Computed values

Mo1 Ni2 Ru2 Si6 Ta1 (Cm) (under uniaxial strain of +3% in the [001] direction) was studied in PET-OMAD-S (machine-learned potential), where its E_strain equals 4.406 meV atom⁻¹ and its longitudinal stress in uniaxial tension (+) or compression (−) equals 3.222 GPa.

Within r²SCAN, SnS (tin(II) sulfide) (P2_1/m) (biaxially strained by +3% in the (010) plane) is found to have an E_strain of 4.625 meV atom⁻¹ and a mean in-plane stress σ∥ (positive = tensile) of 0.928 GPa.

V3 Zn2 (I4/mmm) (under uniaxial strain of +1.5% in the [110] direction) was studied in PET-MAD-S 1.6 (machine-learned potential), where its E_strain equals -0.627 meV atom⁻¹ and its longitudinal stress in uniaxial tension (+) or compression (−) equals -0.981 GPa.

Within PET-MAD-S 1.6 (machine-learned potential), Ge4 Pd3 Pt1 (Pm) (shear strain of +3.38% between the [100] and [010] directions) is found to have an E_strain of 3.660 meV atom⁻¹ and a shear stress τ of 2.142 GPa.